First-principles data

[rigid-ion Morse (force field)] orthorhombic ordered Zr₀.₂₅Ti₀.₇₅O₂ [Immm, No. 71], +2% equibiaxial strain in (001), other strain components zero: E_strained − E_unstrained = 16.00 meV/atom, direction-averaged in-plane stress σ_ip (positive for tension) = 10.97 GPa
[PET-MAD-S 1.6 (machine-learned potential)] trigonal ordered In₀.₅Ga₀.₅As [P3m1, No. 156], +1.5% (112̄0) biaxial strain: E_strained − E_unstrained = 4.300 meV/atom, direction-averaged in-plane stress σ_ip (positive for tension) = 1.762 GPa
[PET-OMAD-S (machine-learned potential)] In2GaAlSbAs3 [Pmm2], +2% uniaxial strain along [010], other dimensions held: E_strained − E_unstrained = 3.080 meV/atom, uniaxial stress (tension positive) = 1.825 GPa
[optB86b-vdW] rhombohedral MgSO [R3m, No. 160], +0.8% (0001) biaxial strain: E_strained − E_unstrained = 0.735 meV/atom, direction-averaged in-plane stress σ_ip (positive for tension) = 1.208 GPa